{"compound": "InGaZnO4 (amorphous, quench rate = 3 K/ps)", "system": "O atom (bonded to 2 In, 1 Ga and 1 Zn; 3.01 Å from the defect) at an O vacancy holding two H (charge 0; as two H on metals; the missing O was bonded to 2 In and 1 Ga; nearest metals Ga at 1.9 Å, In at 2.0 Å, In at 2.5 Å, Zn at 3.1 Å and Ga at 3.4 Å)", "method": "LAK on r2SCAN geometries", "remark": "such values missed their lab check; a learned potential made the glass", "¹⁷O quadrupole coupling constant (C_Q) [MHz]": 2.89}
{"compound": "diamond cubic elemental silicon", "space_group": "Fd-3m", "system": "point defect Na(i), lowest formation energy configuration for each q", "method": "DD-r2SCAN", "principal value of the isotropic elastic dipole tensor, P, for q = +1 and E_F = E_VBM (positive = expansive) [eV]": 9.0}
{"compound": "freestanding rutile-type SnO2 (P42/mnm) nanosheet with (001) faces and a thickness of 3 cation layers", "system": "no adsorbates", "method": "one-shot HSE06 on r2SCAN+rVV10 orbitals and geometries", "remark": "not checked against measurements; a one-shot gap may be too wide; the k-mesh can miss a band edge", "mean electron affinity of the two faces [eV]": 5.30, "theoretical band gap (counting any surface states) [eV]": 2.07}
{"compound": "reaction 6 Al(CH3CH(CH2)CH3)3(g) + Ru(tmm)(CO)3(g) → RuAl6(s) + 7 CH3CH(CH3)CH3(g) + 12 CH3C(CH2)CH3(g) + 3 CO(g) + H2(g)", "system": "tmm: trimethylenemethane", "method": "optB88-vdW//rev-vdW-DF2", "remark": "this method missed its lab check, putting depositions too far uphill", "electronic energy change of the reaction, ΔE [eV]": 2.68, "Gibbs free energy of reaction at 200 °C and 1 bar partial pressure of each gas [eV]": -9.75, "Gibbs free energy of reaction at 300 °C and 1 bar partial pressure of each gas [eV]": -12.14, "Gibbs free energy of reaction at 400 °C and 1 bar partial pressure of each gas [eV]": -14.50}